We ran r²SCAN+rVV10 on EtOH adsorbed on Si(100)-(2×1), with one F on each dimer atom (undissociated, 0.85 molecules/nm²) and found that its closest-contact distance between adsorbate O and surface Si atoms not bonded to each other is 2.99 Å, its largest Δr(C–O) upon adsorption is 0.020 Å and its largest Δr(C–H) upon adsorption is -0.010 Å.